{"compound": "clean TiN(100)", "system": "dimethylbis(methylcyclopentadienyl)hafnium adsorbed, 1.78 nm² periodic slab model", "method": "RPBE//r2SCAN+rVV10", "remark": "not checked against measurements", "molecular adsorption energy (negative if bound) [eV]": 0.58}
{"compound": "disordered RuO2 layer on Ru(0001), with 3.8 OH per nm² (a model of ruthenium's native oxide), carrying the product of O-H* + Ru(tmm)(CO)3 → O-Ru(CO)3(tmm·H)*", "system": "H2 adsorbed, 1.57 nm² periodic slab model", "method": "RPBE//r2SCAN+rVV10", "remark": "not checked against measurements; its electronic state is in doubt; one patch of a glass that a learned potential made; the reference surface relaxed to a lower form", "molecular adsorption energy (negative if bound) [eV]": 0.13}
{"compound": "a-HfO₂ (6.7 OH/nm²)", "system": "butylsilane adsorbed, 1.19 nm² periodic slab model", "method": "optB88-vdW//r2SCAN+rVV10", "remark": "not checked against measurements; one patch of a glass that a learned potential made", "molecular adsorption energy (negative if bound) [eV]": -0.96}
{"compound": "clean Ru(0001)", "system": "HfCl4 adsorbed on a full inhibitor layer of 1-octanethiol (bound by OctSH → C8H17S* + ½ H2; 5.7 per nm²), less one molecule per cell,, 1.57 nm² periodic slab model", "method": "optB88-vdW//r2SCAN+rVV10", "remark": "not checked against measurements; it binds more strongly between the inhibitors; the reference layer relaxed to a lower form", "molecular adsorption energy (negative if bound) [eV]": -0.48}